## Co$_{75}$P$_5$Zr$_{20}$ metallic glass
DFT (r2SCAN) results
remark: a learned potential made the glass; some cells are partly ordered
isochoric specific heat capacity from harmonic phonons at 500 K: 0.380 J g⁻¹ K⁻¹
isochoric specific heat capacity from harmonic phonons at 600 K: 0.383 J g⁻¹ K⁻¹

## B$_{40}$Mo$_{34}$Ti$_{10}$W$_{16}$ metallic glass
DFT (r2SCAN) results
remark: a learned potential made the glass
isochoric specific heat capacity from harmonic phonons at 500 K: 0.318 J g⁻¹ K⁻¹
isochoric specific heat capacity from harmonic phonons at 600 K: 0.327 J g⁻¹ K⁻¹

## a-Ge$_{43}$S$_{36}$Si$_{21}$
r²SCAN+rVV10 results
remark: a learned potential made the glass
isochoric specific heat capacity from harmonic phonons at 500 K: 0.487 J g⁻¹ K⁻¹
isochoric specific heat capacity from harmonic phonons at 600 K: 0.495 J g⁻¹ K⁻¹

## a-Sb$_{31}$Se$_{69}$
r²SCAN+rVV10 results
remark: a learned potential made the glass
isochoric specific heat capacity from harmonic phonons at 500 K: 0.267 J g⁻¹ K⁻¹
isochoric specific heat capacity from harmonic phonons at 600 K: 0.268 J g⁻¹ K⁻¹

## amorphous Zr36Hf26Nb23Sr15 oxide
r²SCAN+rVV10 results
remark: a learned potential made the glass
isochoric specific heat capacity from harmonic phonons at 100 K: 0.163 J g⁻¹ K⁻¹
isochoric specific heat capacity from harmonic phonons at 150 K: 0.245 J g⁻¹ K⁻¹
isochoric specific heat capacity from harmonic phonons at 200 K: 0.308 J g⁻¹ K⁻¹
isochoric specific heat capacity from harmonic phonons at 250 K: 0.354 J g⁻¹ K⁻¹
isochoric specific heat capacity from harmonic phonons at 300 K: 0.388 J g⁻¹ K⁻¹
isochoric specific heat capacity from harmonic phonons at 400 K: 0.432 J g⁻¹ K⁻¹

## Fe$_{0.5}$Sn$_{0.5}$ metallic glass
DFT (r2SCAN) results
remark: a learned potential made the glass; the alloy has partly unmixed
isochoric specific heat capacity from harmonic phonons at 100 K: 0.203 J g⁻¹ K⁻¹
isochoric specific heat capacity from harmonic phonons at 150 K: 0.241 J g⁻¹ K⁻¹
isochoric specific heat capacity from harmonic phonons at 200 K: 0.259 J g⁻¹ K⁻¹
isochoric specific heat capacity from harmonic phonons at 250 K: 0.268 J g⁻¹ K⁻¹
isochoric specific heat capacity from harmonic phonons at 300 K: 0.273 J g⁻¹ K⁻¹
isochoric specific heat capacity from harmonic phonons at 400 K: 0.278 J g⁻¹ K⁻¹

## amorphous In81Zn12Al7 oxide
r²SCAN+rVV10 results
remark: a learned potential made the glass
isochoric specific heat capacity from harmonic phonons at 500 K: 0.440 J g⁻¹ K⁻¹
isochoric specific heat capacity from harmonic phonons at 600 K: 0.452 J g⁻¹ K⁻¹

## a-As$_{26}$In$_{12}$Te$_{62}$
r²SCAN+rVV10 results
remark: a learned potential made the glass
isochoric specific heat capacity from harmonic phonons at 500 K: 0.220 J g⁻¹ K⁻¹
isochoric specific heat capacity from harmonic phonons at 600 K: 0.220 J g⁻¹ K⁻¹